First-principles data

As₄Se₂S₃ [C2/c], -3.6% uniaxial deformation along [100], cell otherwise fixed
functional: MGGAC
hole mass (harmonic mean over directions): 0.463 m_e
median energy of the optical transitions: 4.796 eV